HSE06 gives Sc$_{13}$Ag$_{13}$SO$_{25}$ (space group R3) a lattice parameter a of 11.66 angstrom and a c lattice constant of 18.73 angstrom.